Q: What does CCSD(T) embedded in RPA+ give for Co migration by the interstitial mechanism in HfO2 (polar orthorhombic, charge 0, unpaired electrons: 1) (remark: The program warned of embedding_open_shell_cut; this method missed its lab check)?
A: The migration barrier (along [0 0 1]) is 1.58 eV.

Task: estimate the DFT-r2SCAN result for the tetragonal Ba5In4Sr4 (110) surface (space group I4/m) (top layer Ba, then In).
Answer: outer atoms move out from slab middle (Ba) 0.16 Å

Q: What does DD-RSH-CAM give for interstitial F in PtF4 (space group Fdd2)?
A: The transition level above valence band (0/-1) is 3.37 eV and the transition level below conduction band (0/-1) is 2.65 eV.

Q: What does DFT-r2SCAN give for a neutral Fe vacancy in Fe4GaAl3 (space group Pmmm) (site 1a at 0 0 0, Fe-rich)?
A: The formation energy is 1.1 eV.

Q: What does DFT-r2SCAN give for the monoclinic FePS (100) surface (space group P21/c) (top layer S, then Fe, from the bulk band edges)?
A: The ionization potential is 5.9 eV.

Task: estimate the r²SCAN+rVV10 result for the orthorhombic Se3Sn2Sr (001) surface (space group Immm) (top layer SnSe, then SrSe).
Answer: tensile surface stress averaged over directions -0.8 N/m

Task: estimate the DFT-r2SCAN result for the rhombohedral SSc4 (10-11) surface (space group R-3m) (top layer Sc, then Sc and S).
Answer: tensile surface stress averaged over directions 0.5 N/m

Task: estimate the DFT-r2SCAN result for the orthorhombic Ba2GaInO5 (130) surface (space group Imma) (top layer half a layer of Ga, then O).
Answer: outer atoms move out from slab middle (Ga) -0.10 Å

Task: estimate the DFT-r2SCAN result for the (201) surface of ZrP2S6 (space group P42/m) (ending in S over S).
Answer: tensile surface stress averaged over directions 0.0 N/m

Q: What does DFT-HSE06 give for Zr_i in orthorhombic ordered Hf0.5Zr0.5O2 (space group Cmmm) (remark: further charges may be stable)?
A: The transition level above valence band (-3/-4) is 5.09 eV and the transition level below conduction band (-3/-4) is 0.22 eV.

Task: estimate the DFT-HSE06 result for Be on Ga's site next to C on O's site in beta-Ga2O3 (space group C2/m).
Answer: binding energy (positive if they attract) (Fermi level at the conduction band's bottom) -1.44 eV and binding energy (positive if they attract) (between neutral defects) 1.12 eV

Q: What does DFT-HSE06 give for the monoclinic AsBe2P3Sn2 (100) surface (space group C2) (top layer half a layer of AsP, then BeSn, from the bulk band edges)?
A: The ionization potential is 5.6 eV.

Task: estimate the DFT-r2SCAN result for the inverse perovskite CInSc3 (111) surface (top layer Sc3In, then C).
Answer: work function 3.9 eV

Task: estimate the r²SCAN with HSE06 band edges result for K_Cs in orthorhombic Cs2O4S (growth environment most conducive to this defect, lattice site 4c (0.01, 0.25, 0.2)).
Answer: formation energy with Fermi level at valence band top (charge 0) 0.21 eV and formation energy with Fermi level at valence band top (charge -1) 7.82 eV

Q: What does r²SCAN with HSE06 band edges give for Li_Cd in brannerite-type CdO6V2 (optimal growth conditions for forming the defect) (remark: further charges may be stable)?
A: The formation energy with Fermi level in mid gap is 0.74 eV.

Task: estimate the DFT-r2SCAN result for the tetragonal F6KNb (102) surface (space group P42/mcm) (top layer F, then F and F).
Answer: surface energy 0.1 J/m2

Task: estimate the DFT-r2SCAN result for the (103) surface of GdAu2Si2 (space group I4/mmm) (ending in Au over Si).
Answer: tensile surface stress averaged over directions 1.2 N/m

Q: What does DFT-HSE06 give for H_i in orthorhombic S3Sr2Zn (space group Pnma)?
A: The transition level above valence band (+1/-1) is 1.93 eV and the transition level below conduction band (+1/-1) is 1.45 eV.

Task: estimate the DFT-r2SCAN result for a dilute P impurity in monoclinic ordered TiGe0.25Si0.75 (space group P21/m) (remark: it replaces Ge).
Answer: heat of solution at saturation 0.44 eV and change of volume -4.7 Å³ per solute atom

Q: What does r²SCAN with HSE06 band edges give for S on Cd's site in Cd2ZnS3 (space group Imm2) (in the growth that favours it most)?
A: The formation energy with Fermi level at valence band top (charge +3) is 1.83 eV, the formation energy with Fermi level at valence band top (charge +2) is 1.25 eV, the formation energy with Fermi level at valence band top (charge +1) is 1.39 eV, the formation energy with Fermi level at valence band top (charge 0) is 1.97 eV, the formation energy with Fermi level at valence band top (charge -1) is 4.02 eV and the formation energy with Fermi level at valence band top (charge -2) is 5.82 eV.

Q: What does DFT-HSE06 give for F_O in orthorhombic O8Sn3Ti (space group Immm) (Wyckoff site 8m, x = 0.24, y = 0, z = 0.19) (remark: further charges may be stable)?
A: The emission width at 300 K (hole capture at charge 0) is 0.69 eV.

Q: What does r²SCAN with HSE06 band edges give for Sr_Hf in rhombohedral B6HfO18Sr7 (space group R-3) (remark: further charges may be stable)?
A: The unpaired electrons (charge -1) is 1 and the unpaired electrons (charge -2) is 0.00.

Task: estimate the DFT-r2SCAN result for the orthorhombic GaO6Tb3 (010) surface (space group Cmc21) (top layer 2 O, then O, from the bulk band edges) (remark: 4f levels left out).
Answer: electron affinity 2.7 eV

Task: estimate the r²SCAN+rVV10 result for monoclinic C4H2N5NaO (space group P21/c).
Answer: formation energy -0.1 eV/atom